Computed values

With r2SCAN meta-GGA, we obtain for an O atom (bonded to 2 In, 1 Ga and 1 Zn; 3.38 Å from the defect) at interstitial H (charge -1; as a hydroxyl; nearest metals Zn at 2.4 Å, Zn at 2.5 Å, Zn at 2.6 Å, In at 3.3 Å and Ga at 3.4 Å) in low-density a-InGaZnO4 (ρ = 5.53 g/cm³) (remark: such values missed their lab check; a learned potential made the glass; it may ionize in a larger cell; metals trap two of the electrons, and in HSE06 such forms are almost never as stable as charge +1; includes a lasting rearrangement of the glass) a ¹⁷O quadrupole coupling constant (C_Q) of 2.54 MHz and a η (EFG) of 0.68.